Si, substitutional Mn dopant (Mn_{Si}), defect charge -2, electron spin 5/2, local symmetry close to T_d by DD-PBE0 on HSE06 geometries -> net spin on all the Mn atoms 4.30 electrons, net spin on all the Si atoms 0.70 electrons